Tricarbonyl(trimethylenemethane)ruthenium adsorbed on Si0.5Ge0.5(100), with OH on each dimer's Si and H on its Ge, on alternate sides of the row (1.22 nm² cell) was studied in transition-state theory on r2SCAN+rVV10 (remark: not checked against measurements; one random arrangement of the alloy), where its Arrhenius activation energy for molecular desorption (250 °C) equals 0.51 eV, its base-10 logarithm of the Arrhenius A factor for non-dissociative desorption in s⁻¹ at 250 °C equals 17.5, its log10(k_des/s⁻¹) for molecular desorption at 150 °C equals 11.4 and its log10(k_des/s⁻¹) for molecular desorption at 250 °C equals 12.6. Bis(cyclopentadienyl)nickel adsorbed on Si(100)-(2×1) with H-Si-Si-H surface dimers (one H per dimer atom) (1.18 nm² surface unit cell) was studied in transition-state theory on r2SCAN+rVV10 (remark: not checked against measurements), where its Arrhenius activation energy for molecular desorption (250 °C) equals 0.39 eV, its base-10 logarithm of the Arrhenius A factor for non-dissociative desorption in s⁻¹ at 250 °C equals 16.1, its log10(k_des/s⁻¹) for molecular desorption at 150 °C equals 11.4, its log10(k_des/s⁻¹) for molecular desorption at 250 °C equals 12.3 and its log10(k_des/s⁻¹) for molecular desorption at 350 °C equals 12.9.